compound  symmetry  case  theory  remark  result
Cu₂CdSiTe₄  Aem2  -  PBEsol+D3(BJ)  doubtful: the gap is so narrow that the bands may be inverted  hole effective mass mh* harmonically averaged over directions 0.135 m_e
Pb₄SSe₂Te  Fmmm  -  MN12-SX  -  median optical transition energy E_med 3.228 eV
Ti2TaAl3  Cmmm  -  SOGGA11  -  N(E) within ~0.2 eV of EF 0.676 states/eV per atom
Y₂Cr₂C₃  C2/m  -  PBEsol  -  volume per atom 13.1 Å3/atom
CaPb2Te3  P-3m1  on the lattice of SrPb2Te3  PBEsol  -  calculated energy band gap 1.06 eV
MnBr₂  C2/m  -  LDA  -  volume per atom 24.4 Å3/atom
MgHfN₂  P3m1  -  B3PW91  -  calculated energy band gap 3.89 eV
BaCa₂Cu₂Ga₂  R-3m  -  PET-OMat-S (machine-learned potential)  without LO-TO splitting  maximum zone-center phonon frequency (no LO-TO splitting) 186 1/cm
C₆H₁₂N₂S₄  P-1  at a pressure of 1 GPa  HSE06+D3(BJ)  doubtful  electron effective mass 0.58 m_e
MoIr  Pm-3m  -  TPSS  -  N(E) within ~0.2 eV of EF 1.952 states/eV per atom; average band velocity magnitude at EF 3.921 10⁵ m/s
Y₃InN₂  P6₃/mmc  -  PET-MAD-S 1.6 (machine-learned potential)  without LO-TO splitting  maximum zone-center phonon frequency (no LO-TO splitting) 511 1/cm
BaAuSn  P-6m2  -  PBEsol  -  lattice parameter a 4.875 Å; c 4.267 Å; calculated density 8.568 g/cm3; average nearest-neighbour interatomic distance 3.053 Å; smallest separation between any gold atom and another atom 2.814 Å
LuPO₄  I4₁/amd  in the unit cell of LuSbO₄  PBEsol  -  median optical transition energy E_med 9.273 eV
CaTeF₆  C2/m  -  HSE06+BSE  -  median optical transition energy E_med 8.364 eV
Ru₃Cu₂Co₂  C2/m  -  WC  doubtful: it includes the strain energy of another functional's geometry  ΔHf 0.23 eV per atom
NiRh2S4  Fd-3m  -  MS-PBEl  -  volume per atom 16.3 Å3/atom
Ru2NiCu5  P3m1  -  PET-OMat-S (machine-learned potential)  -  volume per atom 12.4 Å3/atom
CrV2WN4  P3m1  P3m1 order with 14% unlike pairs  r2SCAN  -  calculated density 9.180 g/cm3; average nearest-neighbour interatomic distance 2.073 Å; lattice parameter a 2.775 Å; c 21.36 Å
Ga3Al2N3As2  Cm  -  SevenNet-l3i5 (machine-learned potential)  without LO-TO splitting  maximum zone-center phonon frequency (no LO-TO splitting) 560 1/cm
C₈H₂₀Cl₄Se₂Sn  P2₁/c  at a pressure of 2 GPa  SG4  -  hole effective mass mh* harmonically averaged over directions 2.498 m_e
CoNi₅  C2/m  +1% isotropic strain within the (001) plane  optB88-vdW  -  N(E) within ~0.2 eV of EF 1.311 states/eV per atom; spin polarization near the Fermi level -75.85 %; largest on-site spin moment 1.679 Bohr magnetons
RaSnCl6  R-3  -  HSE06  -  bulk modulus K 16 GPa
CeNiCd  P-62m  -  PBEsol  -  N(E) within ~0.2 eV of EF 1.739 states/eV per atom
Hf₅Fe₄Ga  P4/mmm  -  LDA  -  lowest ω_opt(Γ) (< 0 if imaginary) 41.07 1/cm